Simulation summary

| formula | case | method | remark | q_Bader(O) with the core hole (hole charge included) [e] |
|---|---|---|---|---|
| hydroxylated (-111) surface of monoclinic HfO2 (2.3 terminal OH/nm², 2.3 bridging OH/nm², 2.3 H2O/nm²) | surface O atom (bonded to 3 Hf, and to O of the adsorbate; 1.7 Å below the adsorbate-free surface's top heavy atom) beside adsorbed atomic O, adsorption density 0.76 nm⁻² | r2SCAN on r2SCAN+rVV10 geometries | less sure, as electrons probably drifted into a level that the hole pulls down | -0.46 |